Simulation summary

When GeSc2Te4 in I-4m2 is calculated with DFT-PBEsol, the V/N is 28 Å³/atom.